Calculated properties

A Nb atom occupying a Ta lattice site in Ta$_{3}$Cu intermetallic in Pm$\bar{3}$n (1 out of 24) was studied in SevenNet-l3i5 (machine-learned potential), where its substitution energy equals -0.1 eV.

A Na atom occupying a Mg lattice site (site 1 of 2) in β-MgMoO$_{4}$ (1 out of 8) was studied in HSE06 (remark: doubtful: it includes the strain energy of another functional's geometry), where its substitution energy equals 4.8 eV.

Cd substituting for In (next to 3 Cu, 3 In and 8 Ni) in Ni5Cu3In4 in P3m1 (1 in 12) was studied in r²SCAN, where its substitution energy equals 0.4 eV.

A Te atom occupying a vanadium lattice site in α-Zn$_{3}$V$_{2}$O$_{8}$ (1 out of 4) was studied in mBEEF (remark: doubtful: it includes the strain energy of another functional's geometry), where its substitution energy equals 6.1 eV.

Within r²SCAN, a Ge atom occupying an Al lattice site in NiAs-type AlAs in P6$_{3}$/mmc (1 out of 24) is found to have a substitution energy of 1.4 eV.

Within vdW-DF2, a Ru atom occupying a Fe lattice site in YFe$_{2}$Ge$_{2}$ (yttrium iron germanide) in I4/mmm (1 out of 10) (remark: doubtful: it includes the strain energy of another functional's geometry) is found to have a substitution energy of -0.4 eV.

Within r²SCAN, an Al atom occupying an Ag lattice site in phi-AgIn$_{2}$ in I4/mcm (1 out of 8) is found to have a substitution energy of 0.2 eV.

Within r²SCAN, Cl substituting for O (site 3 of 3) in LaLuSc2O6 in Imm2 (1 in 18) is found to have a substitution energy of 5.1 eV.

Within LDA, a Ga atom occupying a Cd lattice site in AgCdAlTe$_{3}$ (silver cadmium aluminum telluride) in Cm (1 out of 6) (remark: doubtful: it includes the strain energy of another functional's geometry) is found to have a substitution energy of 0.9 eV.

Within r2SCAN+SOC, a Sn atom occupying an Al lattice site in PtNi$_{3}$Al$_{4}$ intermetallic in I4/mmm (1 out of 16) (remark: doubtful: it includes the strain energy of another functional's geometry) is found to have a substitution energy of 1.9 eV.

Within r2SCAN+rVV10, a Zn atom occupying a Se lattice site (site 2 of 2) in rhombohedral InSe (1 out of 14) (remark: doubtful) is found to have a substitution energy of 3.3 eV.

Within WC, Mn substituting for Zn in LiNbO3-type ZnGeO3 in R3c (1 in 8) (remark: doubtful: it includes the strain energy of another functional's geometry) is found to have a substitution energy of 0.4 eV.

Within SevenNet-0 (machine-learned potential), a Sb atom occupying a Bi lattice site in CaScBi$_{2}$ intermetallic in R$\bar{3}$m (1 out of 14) is found to have a substitution energy of -0.4 eV.

Within MACE-MPA-0 (machine-learned potential), V substituting for W (site 2 of 2) in TaNbW2Se8 in P3m1 (1 in 8) (remark: doubtful: it includes the strain energy of another functional's geometry) is found to have a substitution energy of -0.2 eV.

An In atom occupying a Ga lattice site (4-fold site) in Ca$_{2}$Ir$_{4}$Ga$_{3}$Al intermetallic in P$\bar{4}$m2 (1 out of 12) was studied in HSE06, where its substitution energy equals 0.8 eV.

Within r²SCAN, an In atom occupying a Fe lattice site (15-fold site) in eta-Fe$_{5}$Si$_{3}$ (1 out of 20) is found to have a substitution energy of 1.9 eV.